With DFT (r2SCAN), we obtain for RbNaY2O4 (space group P63/mmc) a formation energy of -2.97 eV per atom. Calculations on Co2Zn (space group I4/mmm) with DFT (r2SCAN) yield a formation energy of 0.01 eV per atom. With hybrid DFT (HSE06), we obtain for GdHO (space group P4/nmm) a computed band gap of 2.70 eV. With DFT (r2SCAN), we obtain for the (101) surface of Nd2CuInS5 (space group Pnma) (another cut) a surface energy of 0.73 J/m².